r²SCAN+rVV10 run on low-cristobalite SiO2(101) (single-silanol coverage: 4.9 nm⁻²), band of the Si-O stretch of OH bonded to Hf and Si (one mode per cell) at the reacting site after the step Ta-O-H* + HfCl4 → Ta-O-HfCl3* + HCl (earlier: TaCl5 binds at O-H and loses Cl as HCl, then H2O replaces the grafted group's Cl with OH, releasing HCl (four times)), 1.6 nm² per periodic cell (remark: the product may have lower forms) finished: mean length of the stretching bonds = 1.666 Å, Cartesian force constant between the bond's two atoms (along the bond) = 20.2 eV/Å²
r²SCAN+rVV10 run on amorphous InGaZnO4 with 6.9 OH per nm², band of the O-C stretch of CH2 bonded to C and O (mixed with the C-C stretch of CH3 bonded to C; 2 modes per cell) at the reacting site after the step O-H* + Si(OEt)4 → O-Si(OEt)3* + EtOH, 1.2 nm² cell (remark: one small patch, and a learned potential made the glass; the product may have lower forms) finished: mean length of the stretching bonds = 1.441 Å, Cartesian force constant between the bond's two atoms (along the bond) = 17.6 eV/Å², share of the named motion in the band = 53 %